Formula  Symmetry  System  Method  Remark  Result
hexagonal Mg2Ni  No. 180  -  GGA-PBEsol  -  density of states within about 0.4 eV of the Fermi level 0.493 states/eV per atom
Hf6CN5  No. 164  uniaxially strained by +1% along [1-100], zero transverse strain  DFT-LDA  -  density of states within about 0.4 eV of the Fermi level 0.279 states/eV per atom
CsCoCl3  No. 166  with the lattice vectors of CsMnCl3  WC  doubtful  density of states within about 0.4 eV of the Fermi level 0.565 states/eV per atom; spin polarisation near the Fermi level -87.55 %
Mn3CuZn4  No. 229  -  GGA-PBEsol  -  density of states within about 0.4 eV of the Fermi level 0.509 states/eV per atom; largest spin moment on one atom 3.085 μB
TaCr4C5  No. 166  AFM, alternating (11-20) planes  GGA-PBEsol  -  density of states within about 0.4 eV of the Fermi level 0.826 states/eV per atom
TaCr5N6  No. 187  at p = 12 GPa  SCAN  -  density of states within about 0.4 eV of the Fermi level 0.627 states/eV per atom
Hf3Ti2Ga3  No. 193  (0001) plane strained biaxially by +2.4%  DFT-LDA  doubtful: the average over energy may be far from the value at the Fermi level itself, and can even change the other way  density of states within about 0.4 eV of the Fermi level 0.946 states/eV per atom
NbMoSe2S2  P3m1  P3m1 order with 10% unlike pairs  GFN1-xTB (tight binding)  -  density of states within about 0.4 eV of the Fermi level 0.504 states/eV per atom; energy relative to the P3m1 order with 40% unlike pairs 22.29 meV/atom